Computed values

Crystal, System, Functional, Remark, Result
amorphous InGaZnO₄ with a low mass density of 4.75 g cm⁻³, "Ga atom (bonded to 4 O; 3.51 Å from the defect) at an O vacancy holding one H (charge -1; as H on metal; the missing O was bonded to 2 Ga and 1 Zn; nearest metals Zn at 1.7 Å, Ga at 1.7 Å, Ga at 2.9 Å, Ga at 3.5 Å and In at 3.8 Å)", HSE06 on r2SCAN geometries, "such values missed their lab check; a learned potential made the glass; metals trap two of the electrons, and in HSE06 such forms are almost never as stable as charge +1", C_Q(⁷¹Ga) 10.9 MHz
isolated neutral Mg–Sr atom pair, "lowest-lying state found, central collision (b = 0), energy in the centre-of-mass frame", scalar-relativistic LDA, not checked against measurements, r_min at 1000 eV 0.4911 Å; r_min at 3000 eV 0.3202 Å
(101) face of alpha-cristobalite SiO₂ carrying 4.9 hydroxyls per square nanometre as single silanols, "Si atom (in C3H10NOSi; bonded to O, N and C, and to O of the surface) of the adsorbed product of the step O-SiMe2(NMe2)* + H2O → O-SiMe(NMe2)(OH)* + CH4 (earlier: SiMe2(NMe2)2 binds at O-H and loses NMe2 as HNMe2), areal coverage of 0.61 per square nanometer", r2SCAN ΔSCF on r2SCAN+rVV10 geometries, not checked against measurements; the product may have lower forms, Si 2p3/2 CLS w.r.t. Si coordinated to 2 N and 2 C in the free Me2Si(NMe2)2 molecule 1.54 eV; initial-state part of the Si 2p3/2 shift (relative to Si bonded to 2 N and 2 C in gaseous SiMe2(NMe2)2) 1.78 eV; final-state (screening) part of the Si 2p3/2 shift (relative to Si bonded to 2 N and 2 C in gaseous SiMe2(NMe2)2) -0.24 eV
La on Al's site in a stack of amorphous Al2O3 between W(110) electrodes with 6.2 more O per nm², "2.9 Å from the electrode's outer plane at interface 1, at a site bonded to 4 O, 8.8×10¹³ per cm²", r2SCAN, one site in one model, number of electrons transferred from the defect to the electrode (Bader) 0.26; nearest-neighbour distance of the La atom (La–O) 2.22 Å; net Bader charge of the La atom 2.11 e
amorphous In-Ga-Zn-O (In:Ga:Zn = 2:2:1), "O atom (bonded to 1 In, 1 Ga and 1 Zn; 1.69 Å from the defect) at interstitial H (charge +1; as a hydroxyl; nearest metals Ga at 2.3 Å, Ga at 2.5 Å, Zn at 2.6 Å, In at 2.7 Å and Zn at 3.2 Å)", r2SCAN, such values missed their lab check; a learned potential made the glass, ¹⁷O C_Q 4.24 MHz; EFG tensor asymmetry 0.40
magnesium-doped tetragonal Hf₀.₅Zr₀.₅O₂ (space group P42/nmc) with Mg on 3.12% of its cation sites and compensating vacancies on 1.56% of its O sites, "in-plane cell vectors of the polar phase's (111) plane scaled by +3% biaxial strain, own orientation of lowest energy, one special quasi-random Zr₁₆Hf₁₅MgO₆₃ cell", r2SCAN+rVV10, "the tetragonal cell is distorted, and is tetragonal only on average", effective coordination number around Mg 4.6; average bond length of Mg 2.052 Å; effective coordination number around Hf 6.4; average bond length of Hf 2.129 Å; effective coordination number around Zr 6.3; average bond length of Zr 2.144 Å
Cd on Sn's site in free-standing monolayer 1T-SnSe2, -, r2SCAN+rVV10, "a lower bound, as the guest's own compounds aren't counted; not checked against measurements", "formation energy E_f of the neutral defect in the Sn-rich limit, relative to hcp Cd 1.42 eV; formation energy E_f of the neutral defect in the Se-rich limit, relative to hcp Cd 0.31 eV"
wurtzite GaN with Y on 8.33% of the cation sites, "(0001) film at +2% biaxial strain, one quasi-random Ga44Y4N48 cell", r2SCAN+rVV10, this method missed its lab check, ε∞ perpendicular to c 5.75; ε∞ (E ∥ c) 5.76